Simulation summary

tetragonal MgBeSe2 in I-42d was studied in DFT-r2SCAN, where its largest linear electro-optic coefficient equals 0.18 pm/V, its largest EO figure of merit n³r equals 2.01 pm/V and its highest n³r normalized by the relative permittivity in the field direction equals 0.27 pm/V.
Lu2Si2O7 in P43212 was studied in DFT-r2SCAN, where its largest linear electro-optic coefficient equals 0.02 pm/V and its largest EO figure of merit n³r equals 0.13 pm/V.